Simulation summary

Q: What does r2SCAN give for cubic Laves phase TiCo2 ((110) biaxial strain, ε = +2%) (remark: without LO-TO splitting)?
A: The top zone-centre optical mode is 367 cm-1.